Computed values

According to PBE+D3(BJ), ReSnS2Te2 [#187] has a density of states within about 0.2 eV of the Fermi level of 0.701 states/eV per atom.